We ran r2SCAN meta-GGA on AgZr6Sn (P-6m2) and found that its resistivity from phonons at 300 K (in the basal plane) is 132.9 μΩ cm, its resistivity from phonons at 300 K (along c) is 198.2 μΩ cm, its electron-phonon coupling constant λ is 0.710 and its electrons' mean free path at 300 K is 1.510 nm. When Mg2TaN3 (Cmc2_1) is calculated with optB86b-vdW (remark: doubtful: it includes the strain energy of another functional's geometry), the energy of formation is -1.23 eV/atom.